{"formula": "HoAsS", "sg": "Pnma", "xc": "DFT (r2SCAN)", "rms displacement at 298 K (S, a) [Å]": 0.076, "rms displacement at 298 K (S, b) [Å]": 0.072, "rms displacement at 298 K (S, c) [Å]": 0.073}